Computed values

We ran HSE06-D3(BJ)//r²SCAN+rVV10 on the reaction O-H* + POCl3 → O-POCl2* + HCl (first ligand exchange) on α-cristobalite SiO2(101) with 4.9 single silanols per nm² (1.63 nm² cell) and found that its E_LUMO − E_vac of the slab after reaction, with any gaseous byproduct removed is -1.78 eV.